compound  symmetry  case  method  result
ordered Ga₀.₅Al₀.₅P  P3m1, trigonal  uniaxial ε_[112̄0] = -3%, ε_⊥ = 0  PBEsol  ε_s 11
Ca₂PCl  P3m1, trigonal  -  PBEsol  crystal density 2.196 g cm⁻³; average nearest-neighbour interatomic distance 2.779 angstrom; unit-cell parameter a 4.215 angstrom; length of lattice vector c 7.205 angstrom; mean P-site bond distance (CN = 6) 2.816 angstrom